Simulation summary

| Formula | Space group | System | Theory | Softest optical mode frequency at q = 0 (negative if unstable) [cm⁻¹] |
|---|---|---|---|---|
| hexagonal MoN | P63/mmc, #194 | -2.4% biaxial strain in the (11-20) plane | SevenNet-0 (machine-learned potential) | 86.88 |